Computed values

triclinic ordered CuIn0.5Al0.5SeS in P1, #1 was studied in phonons at Γ and the response to a field (r2SCAN+rVV10), where its static relative permittivity supplied to AMSET equals 10.0 and its effective polar-optical-phonon (POP) energy equals 32 meV.
Within phonons at Γ and the response to a field (r2SCAN+rVV10), orthorhombic Mg2HgTe3 in Imm2, #44 (temperature: 600, bands: hse06, carriers: holes, doping: 19) is found to have a static relative permittivity supplied to AMSET of 10.6 and an effective polar-optical-phonon (POP) energy of 16 meV.
Within phonons at Γ and the response to a field (r2SCAN), tetragonal Rb2MgSiTe4 in I-42m, #121 is found to have a static relative permittivity supplied to AMSET of 7.9 and an effective polar-optical-phonon (POP) energy of 16 meV.
Within phonons at Γ and the response to a field (r2SCAN), cubic Hf3N4 is found to have a static relative permittivity supplied to AMSET of 41.0 and an effective polar-optical-phonon (POP) energy of 74 meV.
orthorhombic Cd3Te2S in Cmc2_1, #36 (temperature: 900, bands: hse06, carriers: electrons, doping: 19) was studied in phonons at Γ and the response to a field (r2SCAN+rVV10), where its static relative permittivity supplied to AMSET equals 10.1 and its effective polar-optical-phonon (POP) energy equals 24 meV.
Mg3Se2S in Cc was studied in phonons at Γ and the response to a field (r2SCAN), where its static relative permittivity supplied to AMSET equals 6.6 and its effective polar-optical-phonon (POP) energy equals 46 meV.
Within phonons at Γ and the response to a field (r2SCAN+rVV10), tetragonal CuBe2GaTe4 in I-42m, #121 is found to have a static relative permittivity supplied to AMSET of 10.2 and an effective polar-optical-phonon (POP) energy of 34 meV.
Within phonons at Γ and the response to a field (r2SCAN+rVV10), orthorhombic Rb2Zn3SiAs4 in C222, #21 is found to have a static relative permittivity supplied to AMSET of 14.2 and an effective polar-optical-phonon (POP) energy of 18 meV.
Within phonons at Γ and the response to a field (r2SCAN+rVV10), orthorhombic Na2Ga2GeS6 in Fdd2, #43 is found to have a static relative permittivity supplied to AMSET of 8.3 and an effective polar-optical-phonon (POP) energy of 28 meV.
Within phonons at Γ and the response to a field (r2SCAN), MgZn2P2 in P-3m1 is found to have a static relative permittivity supplied to AMSET of 25.5 and an effective polar-optical-phonon (POP) energy of 39 meV.
Within phonons at Γ and the response to a field (r2SCAN+rVV10), tetragonal ordered Mg0.25Hg0.25Zn0.5Se in I-42m, #121 is found to have a static relative permittivity supplied to AMSET of 10.7 and an effective polar-optical-phonon (POP) energy of 21 meV.
Within phonons at Γ and the response to a field (r2SCAN+rVV10), Mg2ZnAs2 in P3m1 (temperature: 900, carriers: electrons, doping: 19) is found to have a static relative permittivity supplied to AMSET of 24.7 and an effective polar-optical-phonon (POP) energy of 30 meV.